r²SCAN predicts that Ca₃AgGa₃Sn₂ [P6̄2m, #189] has an average net Bader charge per Ca atom of 1.35 e, an average net Bader charge per Ag atom of -0.77 e, an average net Bader charge per Ga atom of -0.27 e and an average net Bader charge per Sn atom of -1.24 e. r²SCAN gives YNi₄Ga₆ [P6̄m2, #187] an average net Bader charge per Y atom of 1.72 e, an average net Bader charge per Ni atom of -0.62 e and an average net Bader charge per Ga atom of 0.13 e. r2SCAN+rVV10 gives Rb₂KGdI₆ [C2, #5] an average net Bader charge per Rb atom of 0.82 e, an average net Bader charge per K atom of 0.83 e, an average net Bader charge per Gd atom of 1.90 e and an average net Bader charge per I atom of -0.73 e. r²SCAN predicts that LaSc2Mg [Immm] has an average net Bader charge per La atom of 0.32 e, an average net Bader charge per Sc atom of 0.19 e and an average net Bader charge per Mg atom of -0.70 e.